DFT results

According to r2SCAN+U+rVV10, kieserite-type NiSeO4·H2O has a maximum local moment m_max of 1.72 μ_B, a saturation magnetisation μ_0M_s of 0.00 T and a magnetic energy difference ΔE = E_other − E_FM (lowest-energy other order) of -2 meV per magnetic atom.

According to r2SCAN+U, V3RbO6 (P21/c) (remark: the magnetic order is undecided) has a maximum local moment m_max of 1.40 μ_B, a saturation magnetisation μ_0M_s of 0.31 T and a magnetic energy difference ΔE = E_other − E_FM (lowest-energy other order) of 0.0 meV per magnetic atom.

At the r²SCAN level, ZnCoMnGe (I-4m2) shows a maximum local moment m_max of 3.56 μ_B, a saturation magnetisation μ_0M_s of 0.00 T, a spin polarization ratio at the Fermi energy (absolute value) of 0.0 % and a magnetic energy difference ΔE = E_other − E_FM (lowest-energy other order) of -13.8 meV per magnetic atom.

At the r²SCAN level, Al3Li (P63/mmc) shows an average volume per atom of 16.0 Å³ per atom.

According to HSE06, SnCaTl2Te4 (I-42m) has a theoretical direct gap E_g^dir of 1.02 eV.

According to r²SCAN, Cu2SiO4 (I41/amd) has an enthalpy of formation of -1.66 eV/atom.

At the r2SCAN+rVV10 level, NaKP3 (Fmmm) shows a total magnetic moment per atom of 0.00 μB per atom.

At the rev-vdW-DF2 level, Pt3Ba2Na (R-3m) shows a total magnetic moment per atom of 0.00 μB per atom.